We ran PBEsol on KTlS (space group P21/m) and found that its transverse elastic wave velocity in the polycrystal is 1.393 km s⁻¹ and its elastic-constant Debye temperature T_D is 147.8 K. When CrCoSe2 (space group P-31m) is calculated with PBEsol (remark: doubtful), the transverse elastic wave velocity in the polycrystal is 2.300 km s⁻¹ and the elastic-constant Debye temperature T_D is 306.0 K. When triclinic Nb8WTa (space group #2) is calculated with MACE-MPA-0 (machine-learned potential), the transverse elastic wave velocity in the polycrystal is 1.419 km s⁻¹ and the elastic-constant Debye temperature T_D is 183.5 K. We ran SevenNet-l3i5 (machine-learned potential) on orthorhombic Co4Ca2Si2GeSb (space group #38) and found that its transverse elastic wave velocity in the polycrystal is 2.687 km s⁻¹ and its elastic-constant Debye temperature T_D is 351.9 K. We ran MACE-MPA-0+D3(BJ) (machine-learned potential) on AlGaSi2O6 (space group P31m) and found that its transverse elastic wave velocity in the polycrystal is 4.533 km s⁻¹ and its elastic-constant Debye temperature T_D is 668.6 K. When monoclinic W2S5O (space group #12) is calculated with PET-MAD-S 1.6 (machine-learned potential) (remark: doubtful: it relaxed to a cell whose proportions differ from the given one's by over 8%), the transverse elastic wave velocity in the polycrystal is 2.350 km s⁻¹ and the elastic-constant Debye temperature T_D is 263.7 K. When orthorhombic TaGaO4 (space group #65) is calculated with SG4, the transverse elastic wave velocity in the polycrystal is 3.543 km s⁻¹ and the elastic-constant Debye temperature T_D is 530.1 K. We ran LDA on triclinic InAlCdGeSbAs3 (space group #1) and found that its transverse elastic wave velocity in the polycrystal is 2.399 km s⁻¹ and its elastic-constant Debye temperature T_D is 269.0 K. When ScGa2AlN4 (space group Amm2) is calculated with PBEsol, the transverse elastic wave velocity in the polycrystal is 3.970 km s⁻¹ and the elastic-constant Debye temperature T_D is 580.0 K. When orthorhombic Ag4Pt3Pd2 (space group #42) is calculated with MACE-MPA-0 (machine-learned potential), the transverse elastic wave velocity in the polycrystal is 1.775 km s⁻¹ and the elastic-constant Debye temperature T_D is 233.9 K. We ran MACE-MPA-0 (machine-learned potential) on monoclinic Bi6Y3LuLa2 (space group #12) and found that its transverse elastic wave velocity in the polycrystal is 1.889 km s⁻¹ and its elastic-constant Debye temperature T_D is 194.3 K. When tetragonal B2NP (space group #122) is calculated with SOGGA11, the transverse elastic wave velocity in the polycrystal is 8.287 km s⁻¹ and the elastic-constant Debye temperature T_D is 1334 K. When tetragonal Co2NbTaSiGe (space group #82) is calculated with PBEsol, the transverse elastic wave velocity in the polycrystal is 3.492 km s⁻¹ and the elastic-constant Debye temperature T_D is 472.2 K. When InGa5P6 (space group P3m1) is calculated with PBEsol, the transverse elastic wave velocity in the polycrystal is 3.317 km s⁻¹ and the elastic-constant Debye temperature T_D is 397.9 K. We ran PET-OMat-S (machine-learned potential) on Ti2Ni2Pd (space group C2/m) and found that its transverse elastic wave velocity in the polycrystal is 2.411 km s⁻¹ and its elastic-constant Debye temperature T_D is 337.9 K. When Pb2Fe2OS2F2 (space group I4/mmm) is calculated with PBEsol, the transverse elastic wave velocity in the polycrystal is 2.190 km s⁻¹ and the elastic-constant Debye temperature T_D is 290.4 K. We ran PBEsol on tetragonal Ni4Pd3Co (space group #123) and found that its transverse elastic wave velocity in the polycrystal is 2.900 km s⁻¹ and its elastic-constant Debye temperature T_D is 421.3 K. We ran PET-MAD-S 1.6 (machine-learned potential) on Mg3Sc6Hf2Ti (space group Cmmm) and found that its transverse elastic wave velocity in the polycrystal is 2.449 km s⁻¹ and its elastic-constant Debye temperature T_D is 285.2 K. When Mg2RuPtCu4 (space group I4/mmm) is calculated with PBEsol, the transverse elastic wave velocity in the polycrystal is 2.478 km s⁻¹ and the elastic-constant Debye temperature T_D is 349.2 K. We ran PBEsol on tetragonal Pt3Cr2 (space group #139) and found that its transverse elastic wave velocity in the polycrystal is 2.907 km s⁻¹ and its elastic-constant Debye temperature T_D is 405.0 K. We ran PBEsol on orthorhombic ZnCa2PAs (space group #36) and found that its transverse elastic wave velocity in the polycrystal is 3.069 km s⁻¹ and its elastic-constant Debye temperature T_D is 360.5 K. When monoclinic NbTe3Se8 (space group #12) is calculated with rVV10, the transverse elastic wave velocity in the polycrystal is 1.749 km s⁻¹ and the elastic-constant Debye temperature T_D is 192.5 K. When orthorhombic WMo4Ta (space group #38) is calculated with EAM (force field), the transverse elastic wave velocity in the polycrystal is 3.006 km s⁻¹ and the elastic-constant Debye temperature T_D is 396.8 K. We ran PBEsol on orthorhombic HfZn2O4 (space group #55) and found that its transverse elastic wave velocity in the polycrystal is 2.804 km s⁻¹ and its elastic-constant Debye temperature T_D is 413.8 K.